Simulation summary

Compound; Space group; System; Theory; Remark; Result; measured
CaHfSiO5; C2/c; -; DFT-PBEsol; -; "minimum optical phonon frequency ω_min at the Γ point (imaginary modes negative) -58.29 1/cm; relative permittivity εr (electronic contribution, averaged over directions) 3.616; direction-averaged n(0) 1.902"; -
Zn₅MgO₆; P3̄m1; -; WC; -; hole effective mass mh* harmonically averaged over directions 1.013 mₑ; -
BiCrO3; R-3c; -; DFT-PBEsol; not the ground state; "density ρ 9.017 g/cm^3; average nearest-neighbor distance ⟨dNN⟩ 2.043 Å; cell length a 5.523 Å; unit-cell edge length c 12.92 Å; mean distance between the bismuth site and the 3 closest atoms 2.331 Å"; BiCrO3 (perovskite, C2/c): density = 8.715 g/cm³ (from unit-cell volume)
PdMo₂Ti₃; P4/mmm; -; DFT (r2SCAN); -; "density ρ 7.800 g/cm^3; average nearest-neighbor distance ⟨dNN⟩ 2.708 Å; cell length a 3.169 Å; unit-cell edge length c 9.369 Å; mean distance between the titanium site and the 14 closest atoms 2.912 Å"; -
VZrAs₂; P6₃mc; -; DFT-PBEsol; not the ground state; minimum optical phonon frequency ω_min at the Γ point (imaginary modes negative) 103.2 1/cm; -
NiGeF₆; R3̄; -; DFT (r2SCAN); -; magnetic moment per atom 0.25 μB/atom; -
Rh₅Ta₃; Cmmm; -; DFT (r2SCAN); -; "cell length a 7.562 Å; cell parameter along the b axis 8.120 Å; unit-cell edge length c 3.960 Å; density ρ 14.44 g/cm^3; average nearest-neighbor distance ⟨dNN⟩ 2.671 Å; average distance from Rh to its 12 nearest neighbors 2.782 Å"; -
ordered CsNa₀.₅Li₀.₅Te₀.₂₅Se₀.₇₅; Fmm2; at 6 GPa; DFT (r2SCAN); -; minimum optical phonon frequency ω_min at the Γ point (imaginary modes negative) 52.48 1/cm; -
NaTlI2; R3m; -; DD-r2SCANH; -; computed energy gap 4.10 eV; -
SnAgSc₂; Fm3̄m; -; r2SCAN-L; -; ΔHf -0.44 eV/atom; -
Ti2MoSi2; C2/m; -; DFT (r2SCAN); -; "density ρ 5.593 g/cm^3; average nearest-neighbor distance ⟨dNN⟩ 2.521 Å; cell length a 12.34 Å; cell parameter along the b axis 4.423 Å; unit-cell edge length c 2.740 Å; β (conventional cell) 100.3 degrees"; -
Ga₂IrSc; Cmcm; +1.5% uniaxial strain along [010]; DFT-PBEsol; -; "electronic density of states near the Fermi level (within about 0.2 eV) 0.613 states/eV per atom; strain energy Es 1.606 meV atom⁻¹; tension-positive uniaxial stress 1.987 GPa"; -